Calculations on C8H7IO4 (space group Fdd2) with r2SCAN+rVV10 yield a C 2p PDOS per atom integrated over occupied states of 2.5, an occupied C 2p band center relative to the valence band maximum of -5.67 eV, a H 1s PDOS per atom integrated over occupied states of 0.7, an occupied H 1s band center relative to the valence band maximum of -5.87 eV, an O 2p PDOS per atom integrated over occupied states of 4.4 and an occupied O 2p band center relative to the valence band maximum of -4.63 eV.
With r2SCAN+rVV10, we obtain for La5Sb2AsN (space group P4/mmm) a La 5d PDOS per atom integrated over occupied states of 1.9, a DOS-weighted average of E − E_F over occupied La 5d states of -2.26 eV, a La 4f PDOS per atom integrated over occupied states of 0.2, a DOS-weighted average of E − E_F over occupied La 4f states of -2.07 eV, a Sb 5s PDOS per atom integrated over occupied states of 1.5 and a DOS-weighted average of E − E_F over occupied Sb 5s states of -9.36 eV.
Calculations on K3PdF6 (space group P21/c) with DFT-r2SCAN yield a K 3p PDOS per atom integrated over occupied states of 6.0, an occupied K 3p band center relative to the valence band maximum of -11.98 eV, a Pd 4d PDOS per atom integrated over occupied states of 7.9, an occupied Pd 4d band center relative to the valence band maximum of -3.17 eV, a F 2p PDOS per atom integrated over occupied states of 5.7 and an occupied F 2p band center relative to the valence band maximum of -3.68 eV.
With DFT-r2SCAN, we obtain for ScNi2Ga3 (space group P6/mmm) a Ga 4p PDOS per atom integrated over occupied states of 2.5 and a DOS-weighted average of E − E_F over occupied Ga 4p states of -4.05 eV.